- (100)-oriented silicon (2x1 reconstruction, each dimer atom passivated by one hydrogen atom), ordered monolayer of the alkene C13H24 (Si-H* + R-CH=CH2 → Si-CH2CH2R*, R = undec-10-enyl), 3.38 molecules per square nanometre, with 2 in the computational cell: optB88-vdW on rev-vdW-DF2 geometries (remark: not checked against measurements) monolayer formation energy per molecule from the uncoated substrate and the vapor (negative values favorable) -2.64 eV
- InGaZnO4 [P2/m], Mg on Zn's site next to interstitial F, Ga and Zn ordered in rows, charge -1: r²SCAN (remark: such values missed their lab check) O 1s E_B(defective) − E_B(pristine), initial state only, single atom, 3rd highest value of 3 kinds of site at 2.0 Å from the defect centre -1.10 eV, O 1s BE(defective) − BE(pristine), initial state only, single atom, 2nd highest value of 3 kinds of site at 2.0 Å from the defect centre -1.02 eV, initial-state O 1s BE shift vs. pristine bulk (one atom at 2.0 Å from the defect center, highest-valued of 3 distinct environments there) -0.67 eV, O 1s E_B(defective) − E_B(pristine) in the initial-state picture for an atom 2.7 Å from the defect centre -0.41 eV, O 1s E_B(defective) − E_B(pristine) in the initial-state picture for an atom 3.0 Å from the defect centre -0.54 eV, oxygen 1s initial-state core-level shift (CLS) in binding energy with respect to the pristine crystal, for the one atom with the lower value among 2 inequivalent types 3.1 Å from the center of the defect -0.92 eV
- Rh(PF3) + Cl⁻ channel of DEA to gaseous RhCl(PF3): ωB97M-V//ωB97X-D3(BJ) (remark: not checked against measurements; a ground state's spin is unsure) thermochemical threshold E_th(0 K) -0.49 eV
- gaseous POCl, name: chlorooxophosphorus: ωB97X-D3(BJ) harmonic frequency 1 of 3 (lowest to highest) 320 1/cm, harmonic frequency 2 of 3 (lowest to highest) 525 1/cm, harmonic frequency 3 of 3 (lowest to highest) 1334 1/cm
- amorphous SiO2, one H2 molecule, at one cell's bottleneck, in a ring of 9 Si and 9 O atoms, centred 2.25 Å from the nearest atom of the undisturbed glass, closest contact H to O 2.18 Å, at the transition state: r²SCAN+rVV10 (remark: a learned potential made the glass) net charge of the molecule from Bader analysis 0.00 e, intramolecular bond distance 0.739 Å, Δr_max of the host atoms 0.15 Å, strain energy stored in the glass 0.08 eV
- gaseous CHF2Br, name: bromodifluoromethane: CCSD(T)//ωB97X-D3(BJ) ionisation energy (vertical) 11.44 eV, adiabatic ionisation energy 11.03 eV
- gas-phase dissociative electron attachment e⁻ + ZrMe → Zr⁻ + CH3: ωB97M-V//ωB97X-D3(BJ) (remark: not checked against measurements; a ground state's spin is unsure; an atom's spin-orbit lowering may be too small) thermochemical threshold E_th(0 K) 2.31 eV
- gaseous Al(NEtMe2), name: (ethyldimethylamine)aluminium: r²SCAN-D4//ωB97X-D3(BJ) (remark: not checked against measurements) ionisation energy (vertical) 4.83 eV, adiabatic ionisation energy 4.75 eV
- Hf(N(CH3)2)2N adsorbed on Hf/N-terminated HfN(100): rev-vdW-DF2 d_min(Hf–N), adsorbate Hf to surface N 2.11 Å, shortest bond from adsorbate Hf to surface Hf 3.00 Å, d_min(N–Hf), adsorbate N to surface Hf 2.01 Å, maximum Hf–N bond distance in the adsorbate 2.25 Å, maximum C–N bond distance in the adsorbate 1.48 Å
- AlN [P63mc, no. 186], hexagonal wurtzite, one-dimensional strain perpendicular to (11-20), lateral cell dimensions kept constant: GGA-PBEsol σ_true (tension, ε = 18%) 43.3 GPa, σ_true (tension, ε = 21%) 46.0 GPa
- gas-phase reaction SiCl3(CH2CH2CH3) + SiH3NHSiH3 → SiCl2(N(SiH3)2)(CH2CH2CH3) + HCl, second reactant: a molecular model of an imide bridge; surface modeled: silicon nitride: ωB97M-V//ωB97X-D3(BJ) Eckart tunnelling factor κ at 100 °C for the highest TS 1, Eckart tunnelling factor κ at 200 °C for the highest TS 1, Eckart tunnelling factor κ at 300 °C for the highest TS 1, Eckart tunnelling factor κ at 400 °C for the highest TS 1
- epsilon1-Cu3Ge, in the setting with a < b: LAK (remark: not checked against measurements) areal ballistic conductance for transport normal to the (111) plane 0.797 ×10¹⁵ S/m², mean ballistic G/A, averaged over all planes 0.789 ×10¹⁵ S/m²